First-principles data

Crystal	Space group	Case	Method	Ionization potential [eV]
Na2Mn(NH2)4	P21/c	(10-1) surface, ending in H over H and Mn, from the bulk band edges	DFT-HSE06	4.0